| crystal | space group | theory | remark | formation energy per atom [eV/atom] | measured |
|---|---|---|---|---|---|
| TaNb₃AsN₃ | Pmm2 | PET-OMat-S (machine-learned potential) | - | -0.80 | - |
| Pb₄SSeTe₂ | R3̄m | PBEsol+SOC | doubtful: it includes the strain energy of another functional's geometry | -0.39 | - |
| RbSnAs | R3m | HSE06 | - | -0.40 | - |
| β-cristobalite SiO2 | I-42d | LDA | - | -3.14 | SiO2 (alpha quartz, P3121): formation enthalpy -910.94 kJ/mol |
| Mg₂B₂C | C2/m | HSE06 | doubtful | 0.38 | - |
| BaCu₂P₄ | I4/mmm | rMS-RPBEl | - | -0.41 | - |
| ordered Rb₀.₅K₀.₅H | R3m | SevenNet-0 (machine-learned potential) | - | -0.19 | - |
| Cu₂SiS₃ | Cmc2₁ | rVV10 | doubtful: it includes the strain energy of another functional's geometry | -0.53 | - |
| MgScIrCu | F-43m | r2SCAN | - | -0.53 | - |
| MoPd₆Al | P4/mmm | PBEsol | - | -0.36 | - |
| ZrGeTe | P4/nmm | LDA | doubtful: it includes the strain energy of another functional's geometry | -0.89 | - |
| ZrTiWSi₆ | P2 | PET-OMAD-S (machine-learned potential) | - | -0.56 | - |
| TiNbAl4 | F-43m | PBEsol | - | -0.31 | - |
| LaCu₄ | I4/mmm | HSE06 | - | -0.09 | - |
| Ta₃WSi₂ | Fmm2 | LDA | doubtful: it includes the strain energy of another functional's geometry | -0.46 | - |
| AlCoRuNi | Pmmm | PBEsol | - | -0.21 | - |